First-principles data

1. bare Rh(111), surface Rh atom (bonded to 9 Rh, and to Se of the adsorbate; 0.1 Å above the adsorbate-free surface's top heavy atom) beside intact adsorbed H2Se, coverage 1.01 per nm²: r2SCAN+rVV10 (remark: at best metastable, as a reacted form is lower) shortest bond length Rh-Rh 2.70 Å, longest bond length Rh-Rh 2.73 Å, bond length Rh-Se (to the adsorbate) 2.40 Å